Crystal & Symmetry & Case & Theory & Remark & Vacuum work function [eV] \\
\hline
monoclinic Pt7Ag5 & No. 12 & (001) slab, 13.7 Å film & hybrid DFT (HSE06) & doubtful & 5.27 \\
orthorhombic Mn3Fe2Co & No. 35 & (010) slab, 7.9 Å film & DFT (r2SCAN) & - & 4.17 \\
tetragonal HfGaAl & No. 129 & (100) slab, 3.8 Å film & hybrid DFT (HSE06) & - & 4.08 \\
YScAg4 & P4/mmm & (110) surface, 10.1 Å film & DFT (PBEsol) & - & 3.86 \\